Calculated properties

the reaction Ir(Me-amd)(CO)2* → Ir(CH3NC(CH3)NCH2)(CO)2* + H* on Ir(111) precovered with 5.6 CO per nm², 1.61 nm² cell, Me-amd: N,N'-dimethylacetamidinate by harmonic transition-state theory on r2SCAN+rVV10//rev-vdW-DF2 (remark: the same calculation in rev-vdW-DF2 missed its lab check on clean surfaces' barriers; any barrier to entering the layer is left out; may be too fast, as any rise to the separated fragments isn't counted) => log10 of the reaction probability per collision from the gas (300 °C, if the layer doesn't block it) 0.0
the reaction SiH3N(CH3)2* → SiH2N(CH3)2* + H* on Co/Si-terminated CoSi(100) precovered with 4.3 PF3 per nm², 1.17 nm² cell by harmonic transition-state theory on RPBE//rev-vdW-DF2 (remark: may be too fast, as any rise to the separated fragments isn't counted) => log10 of the reaction probability per collision from the gas (300 °C, if the layer doesn't block it) -9.1
elementary step MoO2Cl2* → MoO2Cl* + Cl* on the Si termination of Mo3Si(110) at 11.8 nm⁻² O precoverage, in-plane cell area 1.35 nm² by harmonic transition-state theory on r2SCAN+rVV10//rev-vdW-DF2 (remark: the same calculation in rev-vdW-DF2 missed its lab check on clean surfaces' barriers; the layer has a lower arrangement that the search missed; the surface itself rearranges; the layer rearranges into a higher form than its reference, and a lower one may exist; any barrier to entering the layer is left out) => log10 of the reaction probability per collision from the gas (300 °C, if the layer doesn't block it) 0.0
the reaction Ru(CH2CHCHCH2)(PhEt)* → Ru(cyclo[C(CHCH3)CHCHCHCHCH])(CH2CHCHCH2)* + H* on Ru(0001) precovered with 7.5 CO per nm², 1.59 nm² cell, PhEt: ethylbenzene by harmonic transition-state theory on RPBE//rev-vdW-DF2 (remark: may be too fast, as any rise to the separated fragments isn't counted) => log10 of the reaction probability per collision from the gas (300 °C, if the layer doesn't block it) -40.1
reaction Ni(iPr-dad)2* → Ni(iPr-dad)* + iPr-dad* on Ni/Si-terminated NiSi(111) precovered with 0.6 iPr-dad per nm², 1.54 nm² cell, iPr-dad: 1,4-diisopropyl-1,4-diazabutadiene by harmonic transition-state theory on rev-vdW-DF2 (remark: this method missed its lab check on clean surfaces' barriers; the layer rearranges into a higher form than its reference, and a lower one may exist; any barrier to entering the layer is left out; DFT didn't follow the whole path; may be too fast, as any rise to the separated fragments isn't counted) => log10 of the reaction probability per collision from the gas (300 °C, if the layer doesn't block it) -2.4
CH3CH2OH* → CH3CHOH* + H* on Mo(110) precovered with 2.7 CH2CHCH2/nm², in-plane cell area 1.12 nm² by harmonic transition-state theory on r2SCAN+rVV10//rev-vdW-DF2 (remark: the same calculation in rev-vdW-DF2 missed its lab check on clean surfaces' barriers; any barrier to entering the layer is left out) => log10 of the reaction probability per collision from the gas (300 °C, if the layer doesn't block it) -2.3
C54-TiSi2(111) surface step Ti(CH3)Cl3(a) → Ti(CH3)Cl2(a) + Cl(a) (Si-terminated, 8.8 CH3/nm² preadsorbed), in-plane cell area 1.36 nm² by harmonic transition-state theory on optB88-vdW//rev-vdW-DF2 (remark: the same calculation in rev-vdW-DF2 missed its lab check on clean surfaces' barriers; the barrier may be too high, as the path starts above the reactants' lowest state; the surface itself rearranges; the layer rearranges into a higher form than its reference, and a lower one may exist; may include a further rebuilding of the surface; may be too fast, as any rise to the separated fragments isn't counted) => log10 of the reaction probability per collision from the gas (300 °C, if the layer doesn't block it) -19.4
Rh(CH2CHCH2)(CO)2* dissociation to Rh(CH2CHCH2)(CO)* + CO* on CO-precovered Rh(211) (7.5 CO nm⁻²), in-plane cell area 1.07 nm² by harmonic transition-state theory on rev-vdW-DF2 (remark: this method missed its lab check on clean surfaces' barriers; may be too fast, as any rise to the separated fragments isn't counted) => log10 of the reaction probability per collision from the gas (300 °C, if the layer doesn't block it) 0.0
Pt(CH2CHCH2)2* ⟶ Pt(CH2CHCH2)(CH2CHCH)* + H* on a 17.7 nm⁻² Pt-precovered, Si-terminated PtSi(011) surface (b < a < c), in-plane cell area 1.58 nm² by harmonic transition-state theory on r2SCAN+rVV10//rev-vdW-DF2 (remark: the same calculation in rev-vdW-DF2 missed its lab check on clean surfaces' barriers; DFT didn't follow the whole path; may be too fast, as any rise to the separated fragments isn't counted) => log10 of the reaction probability per collision from the gas (300 °C) 0.0
reaction Al(CH3)2Cl* → Al(CH3)2* + Cl* on Al-terminated θ-CuAl2(001) precovered with 3.8 (Cp) per nm², in-plane cell area 1.83 nm² by harmonic transition-state theory on optB88-vdW//rev-vdW-DF2 (remark: the same calculation in rev-vdW-DF2 missed its lab check on clean surfaces' barriers; the barrier may be far too high, as the path may not begin at the reactant's lowest pose; the surface itself rearranges; the layer rearranges into a higher form than its reference, and a lower one may exist; the search may have missed a lower arrangement of the layer; any barrier to entering the layer is left out; only an estimate, as no saddle converged; may be too fast, as any rise to the separated fragments isn't counted) => log10 of the reaction probability per collision from the gas (300 °C, if the layer doesn't block it) -7.1
reaction Ti(N(CH3)2)2Cl2* → Ti(N(CH3)2)Cl2* + N(CH3)2* on Al-terminated γ-TiAl(110) precovered with 6.6 H per nm², in-plane cell area 1.37 nm² by harmonic transition-state theory on rev-vdW-DF2 (remark: this method missed its lab check on clean surfaces' barriers; counts from the reactant's rearranged layer; may be too fast, as any rise to the separated fragments isn't counted) => log10 of the reaction probability per collision from the gas (300 °C, if the layer doesn't block it) 0.0
surface reaction AlH(CH3)2(ads) → AlH(CH3)(ads) + CH3(ads) on Al/Sc-terminated Al3Sc(111) with preadsorbed Sc at a coverage of 10.3 nm⁻², in-plane cell area 1.16 nm² by harmonic transition-state theory on optB88-vdW//rev-vdW-DF2 (remark: the same calculation in rev-vdW-DF2 missed its lab check on clean surfaces' barriers; the program warned about an electronic state; further bonds break past the saddle) => log10 of the reaction probability per collision from the gas (300 °C) 0.0
reaction Ni(CH2CHCH2)(Cp)* → Ni(CH2CHCH)(Cp)* + H* on Ni-terminated δ-Ni2Si(100) (axes b < a < c) precovered with 1.9 CH2CHCH2 per nm², in-plane cell area 1.05 nm² by harmonic transition-state theory on r2SCAN+rVV10//rev-vdW-DF2 (remark: the same calculation in rev-vdW-DF2 missed its lab check on clean surfaces' barriers; the layer rearranges into a higher form than its reference, and a lower one may exist; may be too fast, as any rise to the separated fragments isn't counted) => log10 of the reaction probability per collision from the gas (300 °C, if the layer doesn't block it) 0.0
Al(CH3)2Cl* → Al(CH3)2* + Cl* step on RuAl(100) with Al termination and 2.5 EtCp per nm² preadsorbed, in-plane cell area 1.61 nm² by harmonic transition-state theory on RPBE//rev-vdW-DF2 (remark: the saddle has no imaginary mode on a rigid slab; the layer rearranges into a higher form than its reference, and a lower one may exist; the search may have missed a lower arrangement of the layer; any barrier to entering the layer is left out; may be too fast, as any rise to the separated fragments isn't counted) => log10 of the reaction probability per collision from the gas (300 °C, if the layer doesn't block it) -16.6
reaction Al(CH3)2Cl* → Al(CH3)Cl* + CH3* on Al/Ni-terminated NiAl(110) precovered with 2.4 dmap per nm², 1.64 nm² cell, dmap: 1-dimethylamino-2-propoxide by harmonic transition-state theory on rev-vdW-DF2 (remark: this method missed its lab check on clean surfaces' barriers; the layer has a lower arrangement that the search missed; the barrier may be too high, as the path starts above the reactants' lowest state; the layer rearranges into a higher form than its reference, and a lower one may exist; any barrier to entering the layer is left out; may be too fast, as any rise to the separated fragments isn't counted) => log10 of the reaction probability per collision from the gas (300 °C, if the layer doesn't block it) -3.5
surface step Al(CH3)3(ads) → Al(CH3)2(ads) + CH3(ads) on Al/Ir-terminated IrAl(110) with a preadsorbed PF3 coverage of 2.9 nm⁻², in-plane cell area 1.02 nm² by harmonic transition-state theory on r2SCAN+rVV10//rev-vdW-DF2 (remark: the same calculation in rev-vdW-DF2 missed its lab check on clean surfaces' barriers; no saddle, as the path falls straight to the products) => log10 of the reaction probability per collision from the gas (300 °C, if the layer doesn't block it) 0.0
H transfer to the surface (SiH2I2* → SiHI2* + H*) on the Si-terminated (112) slab of tetragonal MoSi2 with a preadsorbed F layer of 14.5 atoms nm⁻², in-plane cell area 1.24 nm² by harmonic transition-state theory on r2SCAN+rVV10//rev-vdW-DF2 (remark: the same calculation in rev-vdW-DF2 missed its lab check on clean surfaces' barriers; the layer has a lower arrangement that the search missed; the surface itself rearranges; the layer rearranges into a higher form than its reference, and a lower one may exist; may include a further rebuilding of the surface) => log10 of the reaction probability per collision from the gas (300 °C, if the layer doesn't block it) -11.2
reaction NbF5* → NbF4* + F* on Si-terminated NbSi2(10-12) precovered with 13.7 F per nm², in-plane cell area 1.53 nm² by harmonic transition-state theory on RPBE//rev-vdW-DF2 (remark: the surface itself rearranges; the layer rearranges into a higher form than its reference, and a lower one may exist; may include a further rebuilding of the surface; no saddle, and the path may rise further; may be too fast, as any rise to the separated fragments isn't counted) => log10 of the reaction probability per collision from the gas (300 °C, if the layer doesn't block it) -47.1
elementary step WCl6* → WCl5* + Cl* on Si-terminated WSi2(112) (tetragonal phase) at an initial Cl* coverage of 6.4 nm⁻², in-plane cell area 1.24 nm² by harmonic transition-state theory on optB88-vdW//rev-vdW-DF2 (remark: the same calculation in rev-vdW-DF2 missed its lab check on clean surfaces' barriers; the layer has a lower arrangement that the search missed; the barrier may be too high, as the path starts above the reactants' lowest state; the surface itself rearranges; the layer rearranges into a higher form than its reference, and a lower one may exist; may include a further rebuilding of the surface; any barrier to entering the layer is left out; may be too fast, as any rise to the separated fragments isn't counted) => log10 of the reaction probability per collision from the gas (300 °C, if the layer doesn't block it) -0.2